Computed values

Crystal & Space group & Case & Method & Result \\
\hline
CrTaMo$_{4}$Te$_{6}$ & Pm & double counting: fixed, bands: r2scan, kelvin: 600 & r²SCAN+DMFT at 600 K with a fixed double counting, paramagnetic & paramagnet's gap by DMFT 0.0 eV; lasting local moment by DMFT 1.48 μB; instantaneous local moment by DMFT 2.47 μB \\
GaRu$_2$Fe$_2$Nb$_2$Ti & P-4m2 & double counting: fixed, bands: pbesol, kelvin: 600 & PBEsol+DMFT at 600 K with a fixed double counting, paramagnetic & paramagnet's gap by DMFT 0.0 eV; mass enhancement by DMFT 1.52; electronic heat capacity coefficient γ by DMFT, per formula unit 17.8 mJ/(mol K²); paramagnet's largest lasting local moment along one axis by DMFT 0.48 μB; largest instantaneous local moment along one axis by DMFT 1.79 μB \\
MnFeAl4 & P4/mmm & - & r²SCAN+DMFT at 600 K with a fixed double counting, paramagnetic & paramagnet's gap by DMFT 0.0 eV; largest instantaneous local moment along one axis by DMFT 2.16 μB; lasting local moment by DMFT 1.18 μB \\
ThFeSi & P4/nmm & double counting: fixed, bands: pbesol, kelvin: 600 & PBEsol+DMFT at 600 K with a fixed double counting, paramagnetic & paramagnet's gap by DMFT 0.0 eV; mass enhancement by DMFT 1.22; electronic heat capacity coefficient γ by DMFT, per formula unit 8.8 mJ/(mol K²); paramagnet's largest lasting local moment along one axis by DMFT 0.27 μB; largest instantaneous local moment along one axis by DMFT 1.72 μB \\
Cr6Ga3CN2 & Cmcm & - & PBEsol+DMFT at 600 K with a fixed double counting, paramagnetic & paramagnet's gap by DMFT 0.0 eV; instantaneous local moment by DMFT 2.79 μB; lasting local moment by DMFT 2.11 μB \\
PtRhCo$_6$ & Pmma & - & PBEsol+DMFT at 600 K with a fixed double counting, paramagnetic & paramagnet's gap by DMFT 0.0 eV; mass enhancement by DMFT 2.10; electronic heat capacity coefficient γ by DMFT, per formula unit 121.2 mJ/(mol K²); largest instantaneous local moment along one axis by DMFT 1.67 μB; paramagnet's largest lasting local moment along one axis by DMFT 0.90 μB \\
Pd$_4$Co$_2$P & P4/mmm & double counting: fixed, bands: pbesol, kelvin: 600 & PBEsol+DMFT at 600 K with a fixed double counting, paramagnetic & paramagnet's gap by DMFT 0.0 eV; paramagnet's largest lasting local moment along one axis by DMFT 1.89 μB; largest instantaneous local moment along one axis by DMFT 2.00 μB \\
AlPd$_5$Co$_2$S$_2$ & I4/mmm & double counting: fixed, bands: pbesol, kelvin: 600 & PBEsol+DMFT at 600 K with a fixed double counting, paramagnetic & paramagnet's gap by DMFT 0.0 eV; mass enhancement by DMFT 1.59; electronic heat capacity coefficient γ by DMFT, per formula unit 37.4 mJ/(mol K²); paramagnet's largest lasting local moment along one axis by DMFT 0.53 μB; largest instantaneous local moment along one axis by DMFT 1.54 μB \\
FeZrSi & P4/nmm & double counting: fixed, bands: pbesol, kelvin: 600 & PBEsol+DMFT at 600 K with a fixed double counting, paramagnetic & paramagnet's gap by DMFT 0.0 eV; mass enhancement by DMFT 3.08; electronic heat capacity coefficient γ by DMFT, per formula unit 51.6 mJ/(mol K²); paramagnet's largest lasting local moment along one axis by DMFT 1.51 μB; largest instantaneous local moment along one axis by DMFT 2.18 μB \\
Fe$_5$V$_{12}$B$_2$ & Cmmm & double counting: fixed, bands: r2scan, kelvin: 600 & r²SCAN+DMFT at 600 K with a fixed double counting, paramagnetic & paramagnet's gap by DMFT 0.0 eV \\
Co7Ge & Im-3m & double counting: fixed, bands: pbesol, kelvin: 600 & PBEsol+DMFT at 600 K with a fixed double counting, paramagnetic & paramagnet's gap by DMFT 0.0 eV; mass enhancement by DMFT 3.45; electronic heat capacity coefficient γ by DMFT, per formula unit 312.3 mJ/(mol K²); paramagnet's largest lasting local moment along one axis by DMFT 1.42 μB; largest instantaneous local moment along one axis by DMFT 1.80 μB \\
ZnCo & P4/mmm & double counting: fixed, bands: pbesol, kelvin: 600 & PBEsol+DMFT at 600 K with a fixed double counting, paramagnetic & paramagnet's gap by DMFT 0.0 eV; mass enhancement by DMFT 2.60; electronic heat capacity coefficient γ by DMFT, per formula unit 19.7 mJ/(mol K²); paramagnet's largest lasting local moment along one axis by DMFT 0.80 μB; largest instantaneous local moment along one axis by DMFT 1.50 μB \\
Fe$_7$MoY$_4$Si$_8$ & C2 & double counting: fixed, bands: pbesol, kelvin: 600 & PBEsol+DMFT at 600 K with a fixed double counting, paramagnetic & paramagnet's gap by DMFT 0.0 eV; mass enhancement by DMFT 2.81; electronic heat capacity coefficient γ by DMFT, per formula unit 196.6 mJ/(mol K²); paramagnet's largest lasting local moment along one axis by DMFT 1.44 μB; largest instantaneous local moment along one axis by DMFT 2.14 μB \\
PtNiFe$_6$ & Fm-3m & double counting: fixed, bands: pbesol, kelvin: 600 & PBEsol+DMFT at 600 K with a fixed double counting, paramagnetic & paramagnet's gap by DMFT 0.0 eV; paramagnet's largest lasting local moment along one axis by DMFT 2.04 μB; largest instantaneous local moment along one axis by DMFT 2.52 μB \\
L12 Ni$_3$Ge & - & - & PBEsol+DMFT at 600 K with a fixed double counting, paramagnetic & paramagnet's gap by DMFT 0.0 eV; mass enhancement by DMFT 1.57; electronic heat capacity coefficient γ by DMFT, per formula unit 7.9 mJ/(mol K²); largest instantaneous local moment along one axis by DMFT 1.00 μB; paramagnet's largest lasting local moment along one axis by DMFT 0.09 μB \\
Pd$_2$NiSe & Cmcm & double counting: fixed, bands: pbesol, kelvin: 600 & PBEsol+DMFT at 600 K with a fixed double counting, paramagnetic & paramagnet's gap by DMFT 0.0 eV; mass enhancement by DMFT 2.06; electronic heat capacity coefficient γ by DMFT, per formula unit 14.7 mJ/(mol K²); paramagnet's largest lasting local moment along one axis by DMFT 0.43 μB; largest instantaneous local moment along one axis by DMFT 1.03 μB \\
MnMoC & Fdd2 & double counting: fixed, bands: r2scan, kelvin: 600 & r²SCAN+DMFT at 600 K with a fixed double counting, paramagnetic & paramagnet's gap by DMFT 0.0 eV; paramagnet's largest lasting local moment along one axis by DMFT 1.80 μB; largest instantaneous local moment along one axis by DMFT 2.62 μB \\
FeMnZr & P3m1 & - & PBEsol+DMFT at 600 K with a fixed double counting, paramagnetic & paramagnet's gap by DMFT 0.0 eV; mass enhancement by DMFT 2.50; electronic heat capacity coefficient γ by DMFT, per formula unit 40.7 mJ/(mol K²); instantaneous local moment by DMFT 2.67 μB; lasting local moment by DMFT 1.80 μB \\
SnInV$_6$ & Pmma & - & PBEsol+DMFT at 600 K with a fixed double counting, paramagnetic & paramagnet's gap by DMFT 0.0 eV; mass enhancement by DMFT 1.49; electronic heat capacity coefficient γ by DMFT, per formula unit 35.9 mJ/(mol K²); largest instantaneous local moment along one axis by DMFT 2.01 μB; paramagnet's largest lasting local moment along one axis by DMFT 0.47 μB \\
GaVMn$_2$ & Fm-3m & double counting: fixed, kelvin: 600 & PBEsol+DMFT at 600 K with a fixed double counting, paramagnetic & paramagnet's gap by DMFT 0.0 eV; mass enhancement by DMFT 3.30; electronic heat capacity coefficient γ by DMFT, per formula unit 45.0 mJ/(mol K²); paramagnet's largest lasting local moment along one axis by DMFT 1.70 μB; largest instantaneous local moment along one axis by DMFT 2.61 μB \\
AlFeSi & Fdd2 & - & PBEsol+DMFT at 600 K with a fixed double counting, paramagnetic & paramagnet's gap by DMFT 0.0 eV; mass enhancement by DMFT 1.76; electronic heat capacity coefficient γ by DMFT, per formula unit 13.9 mJ/(mol K²); largest instantaneous local moment along one axis by DMFT 1.72 μB; paramagnet's largest lasting local moment along one axis by DMFT 0.55 μB \\
Ni2Pd11Sn3 & P4/mmm & double counting: fixed, bands: r2scan, kelvin: 600 & r²SCAN+DMFT at 600 K with a fixed double counting, paramagnetic & paramagnet's gap by DMFT 0.0 eV; paramagnet's largest lasting local moment along one axis by DMFT 0.72 μB; largest instantaneous local moment along one axis by DMFT 1.05 μB \\
Sn$_3$AlMn$_8$Nb$_4$ & Pm-3m & double counting: fixed, bands: r2scan, kelvin: 600 & r²SCAN+DMFT at 600 K with a fixed double counting, paramagnetic & paramagnet's gap by DMFT 0.0 eV; paramagnet's largest lasting local moment along one axis by DMFT 1.01 μB; largest instantaneous local moment along one axis by DMFT 2.20 μB \\
Ti$_8$Ni$_2$MgLiN$_{12}$ & C2/m & u: 8.1, double counting: fixed, bands: pbesol, kelvin: 600 & PBEsol+DMFT at 600 K with U = 8.1 eV and a fixed double counting, paramagnetic & paramagnet's gap by DMFT 0.0 eV; mass enhancement by DMFT 2.73; electronic heat capacity coefficient γ by DMFT, per formula unit 93.3 mJ/(mol K²); paramagnet's largest lasting local moment along one axis by DMFT 0.56 μB; largest instantaneous local moment along one axis by DMFT 1.38 μB \\
Mn2Ti7Nb2N9 & I4/mmm & double counting: fixed, bands: pbesol, kelvin: 600 & PBEsol+DMFT at 600 K with a fixed double counting, paramagnetic & paramagnet's gap by DMFT 0.0 eV; mass enhancement by DMFT 2.11; electronic heat capacity coefficient γ by DMFT, per formula unit 66.7 mJ/(mol K²); paramagnet's largest lasting local moment along one axis by DMFT 1.59 μB; largest instantaneous local moment along one axis by DMFT 2.50 μB \\
CrZrGe & Pnma & double counting: fixed, bands: r2scan, kelvin: 600 & r²SCAN+DMFT at 600 K with a fixed double counting, paramagnetic & paramagnet's gap by DMFT 0.0 eV; lasting local moment by DMFT 0.88 μB; instantaneous local moment by DMFT 2.24 μB \\
Co$_3$Ge & Fm-3m & j: 0.7, double counting: fixed, bands: r2scan, kelvin: 600 & r²SCAN+DMFT at 600 K with J = 0.7 eV and a fixed double counting, paramagnetic & paramagnet's gap by DMFT 0.0 eV; paramagnet's largest lasting local moment along one axis by DMFT 0.82 μB; largest instantaneous local moment along one axis by DMFT 1.52 μB \\
Rh$_6$MgCu$_7$O$_{14}$ & R-3 & double counting: following, bands: pbesol, kelvin: 600 & PBEsol+DMFT at 600 K, paramagnetic & paramagnet's gap by DMFT 0.0 eV; mass enhancement by DMFT 1.01; electronic heat capacity coefficient γ by DMFT, per formula unit 44.8 mJ/(mol K²); paramagnet's largest lasting local moment along one axis by DMFT 0.02 μB; largest instantaneous local moment along one axis by DMFT 1.02 μB \\
Nb$_5$ZrC$_6$ & C2/m & - & r²SCAN+DMFT at 600 K with a fixed double counting, paramagnetic & paramagnet's gap by DMFT 0.0 eV; mass enhancement by DMFT 1.05; electronic heat capacity coefficient γ by DMFT, per formula unit 10.3 mJ/(mol K²); largest instantaneous local moment along one axis by DMFT 1.64 μB; paramagnet's largest lasting local moment along one axis by DMFT 0.05 μB \\
Pt$_2$VTi & I4/mmm & double counting: fixed, bands: r2scan, kelvin: 600 & r²SCAN+DMFT at 600 K with a fixed double counting, paramagnetic & paramagnet's gap by DMFT 0.0 eV; paramagnet's largest lasting local moment along one axis by DMFT 0.80 μB \\
NbHf$_3$C$_4$ & R-3m & - & r²SCAN+DMFT at 600 K with a fixed double counting, paramagnetic & paramagnet's gap by DMFT 0.0 eV; mass enhancement by DMFT 1.03; electronic heat capacity coefficient γ by DMFT, per formula unit 4.6 mJ/(mol K²); largest instantaneous local moment along one axis by DMFT 1.64 μB; paramagnet's largest lasting local moment along one axis by DMFT 0.00 μB \\
Cr9Te & P4/nmm & double counting: fixed, bands: r2scan, kelvin: 600 & r²SCAN+DMFT at 600 K with a fixed double counting, paramagnetic & paramagnet's gap by DMFT 0.0 eV; paramagnet's largest lasting local moment along one axis by DMFT 1.46 μB; largest instantaneous local moment along one axis by DMFT 2.54 μB \\